First-principles data

Formula  Case  Theory  Remark  Mean bond length of O bound to 2 cations (at the face with the higher vacuum level) [Å]  Mean Bader charge of O bound to 2 cations (at the face with the higher vacuum level) [e]  Mean bond length of O bound to 3 cations (at the face with the higher vacuum level) [Å]  Mean Bader charge of O bound to 3 cations (at the face with the higher vacuum level) [e]
vacuum-separated Hf$_{0.5}$Zr$_{0.5}$O$_{2}$ (110) slab containing 3 cation layers and constructed from the monoclinic structure (space group P21/c)  Hf and Zr alternating from plane to plane, clean and uncapped  r2SCAN+rVV10  not checked against measurements; it may have no barrier to the lower form; only metastable  2.00  -1.25  2.13  -1.31